First-principles data

Ca2NiAgC (P4/mmm), N substituting for C, 1 in 6 | DFT-LDA | electronic DOS in a window of about ±0.4 eV centered on the Fermi energy: 0.423 states/eV per atom